Calculated properties

Q: What does PET-OMat-S (machine-learned potential) give for Ga3In3P4Sb2 (P3m1) (under +1.5% shear between [11-20] and [1-100]) (remark: without LO-TO splitting)?
A: The highest phonon wavenumber at q = 0 (without LO–TO splitting) is 337 cm-1.

Q: What does HISS give for In2Ge2Ga2Te3Se3 (Amm2)?
A: The calculated electronic band gap is 0.00 eV.

Q: What does vdW-DF3-opt2 give for In2Ga3BSb6 (Pmm2)?
A: The heat of formation is 0.08 eV per atom.

Q: What does r²SCAN give for AlBNP (P3m1) ((0001)-plane biaxial strain: +0.75%)?
A: The strain energy per atom is 1.721 meV/atom and the average in-plane stress (tensile positive) is 3.346 GPa.

Task: estimate the r²SCAN result for Pt3In (P63/mmc).
Answer: electrical resistivity at 300 K 38.7 micro-ohm cm

Task: estimate the r²SCAN+D3(BJ)-ATM result for TlK2PO4 (Imm2) (remark: without LO-TO splitting).
Answer: highest phonon wavenumber at q = 0 (without LO–TO splitting) 1022 cm-1

Q: What does r²SCAN+SOC give for LiZr5 (P4/mmm)?
A: The heat of formation is 0.11 eV per atom.

Task: estimate the rVV10 result for AlInCl6 (C2) ((001) in-plane biaxial strain of +1%, no out-of-plane cell relaxation).
Answer: strain energy per atom 1.102 meV/atom and average in-plane stress (tensile positive) 0.700 GPa

Task: estimate the PBEsol result for FeLiSeS (I212121) (remark: not the ground state; doubtful).
Answer: electronic density of states near the Fermi level (within about 0.2 eV) 0.780 states/eV per atom, Voigt–Reuss–Hill shear modulus 8.17 GPa, E_VRH 23.16 GPa, ν (Hill average) 0.417, polycrystalline P-wave velocity 3.875 km s⁻¹ and isotropic aggregate V_S 1.462 km s⁻¹

Q: What does LDA+SOC give for SnIrNiTi (I-4m2)?
A: The magnetic moment is 0.19 μ_B/atom.

Q: What does r²SCAN give for Lu2S2Se (Immm)?
A: The atomic volume is 25.6 A^3/atom.

Task: estimate the GW (G0W0 from r²SCAN) result for Zn2CdPBr3 (Pm).
Answer: calculated electronic band gap 3.08 eV

Q: What does M06-HF give for InTlO2 (R-3m)?
A: The calculated electronic band gap is 7.37 eV.

Task: estimate the PBEsol result for Sn3Co6NbZr2 (Immm).
Answer: minimum optical phonon frequency ω_min at the Γ point (imaginary modes negative) 93.99 cm-1

Task: estimate the r²SCAN result for PbSnO3 (R3).
Answer: heat of formation -1.35 eV per atom

Task: estimate the r²SCAN result for BeTe (Cmc21).
Answer: Voigt–Reuss–Hill shear modulus 42.20 GPa, E_VRH 102.4 GPa, highest Γ-point phonon frequency of the simulation cell 520.3 cm-1, ν (Hill average) 0.213, polycrystalline P-wave velocity 4.813 km s⁻¹ and isotropic aggregate V_S 2.906 km s⁻¹

Task: estimate the LDA result for ZnFe3 (R-3m).
Answer: magnetic moment 1.72 μ_B/atom

Task: estimate the PET-OMat-S (machine-learned potential) result for rhombohedral FeBiO3 (R3c) ((10-10)-plane biaxial strain: -1%).
Answer: minimum optical phonon frequency ω_min at the Γ point (imaginary modes negative) 85.86 cm-1

Task: estimate the r²SCAN result for AlIn3N2Sb2 (Pm).
Answer: heat of formation -0.21 eV per atom

Q: What does PBEsol give for Ni4Se3O (I-42m) (remark: doubtful: it relaxed to a cell whose proportions differ from the given one's by over 8%)?
A: The heat of formation is -0.24 eV per atom.

Task: estimate the vdW-DF-C09 result for In (R-3m) (remark: doubtful).
Answer: average electron speed at the Fermi level 11.10 10⁵ m/s

Task: estimate the HSE06 result for BaPdSb (P-6m2) (on the lattice of BaPdAs).
Answer: calculated electronic band gap 0.00 eV

Task: estimate the PET-MAD-S 1.6+D3(BJ) (machine-learned potential) result for CuLaO2 (P63/mmc).
Answer: minimum optical phonon frequency ω_min at the Γ point (imaginary modes negative) 29.89 cm-1, orientation-averaged phonon thermal conductivity at room temperature 11.77 W/m-K, lattice thermal conductivity perpendicular to the c axis at room temperature 10.71 W/m-K, lattice thermal conductivity parallel to c (300 K) 13.89 W/m-K and average lattice thermal conductivity of the isotopically pure crystal at room temperature 11.81 W/m-K

Q: What does r²SCAN give for PtRhTi2Si2 (P-6m2)?
A: The atomic volume is 14.2 A^3/atom.